{"formula": "MgAgPO4", "sg": "P-1", "xc": "r2SCAN meta-GGA", "nearest-neighbour P–O distance [angstrom]": 1.51, "nearest-neighbour Mg–O distance [angstrom]": 1.99, "nearest-neighbour Ag–O distance [angstrom]": 2.24}
{"formula": "Zn4AuSr2Ge3", "sg": "P-4m2", "xc": "r2SCAN meta-GGA", "nearest-neighbour Zn–Ge distance [angstrom]": 2.50, "nearest-neighbour Au–Zn distance [angstrom]": 2.60, "nearest-neighbour Sr–Ge distance [angstrom]": 3.30}
{"formula": "CdGeTeO6", "sg": "P-31c", "xc": "r2SCAN meta-GGA", "nearest-neighbour Ge–O distance [angstrom]": 1.90, "nearest-neighbour Te–O distance [angstrom]": 1.93, "nearest-neighbour Cd–O distance [angstrom]": 2.33}
{"formula": "PtTa2Se4S2", "sg": "C2/m", "xc": "r2SCAN+rVV10", "nearest-neighbour Pt–S distance [angstrom]": 2.34, "nearest-neighbour Pt–Se distance [angstrom]": 2.46, "nearest-neighbour Ta–S distance [angstrom]": 2.49, "nearest-neighbour Ta–Se distance [angstrom]": 2.61}
{"formula": "GaRhSr6", "sg": "Amm2", "xc": "r2SCAN meta-GGA", "nearest-neighbour Rh–Ga distance [angstrom]": 2.46, "nearest-neighbour Sr–Rh distance [angstrom]": 2.97, "nearest-neighbour Sr–Ga distance [angstrom]": 3.32, "shortest Sr–Sr bond length [angstrom]": 3.74}
{"formula": "WMn2Si", "sg": "Fm-3m", "xc": "r2SCAN meta-GGA", "nearest-neighbour Mn–Si distance [angstrom]": 2.49, "nearest-neighbour Mn–W distance [angstrom]": 2.49}
{"formula": "SnIn5Sr3Ba2", "sg": "P-6m2", "xc": "r2SCAN meta-GGA", "shortest In–In bond length [angstrom]": 2.96, "nearest-neighbour Sr–In distance [angstrom]": 3.33, "nearest-neighbour Sr–Sn distance [angstrom]": 3.59, "nearest-neighbour Ba–In distance [angstrom]": 3.76}
{"formula": "PdTiHf", "sg": "P4/mmm", "xc": "r2SCAN meta-GGA", "nearest-neighbour Ti–Pd distance [angstrom]": 2.75, "nearest-neighbour Hf–Pd distance [angstrom]": 2.88}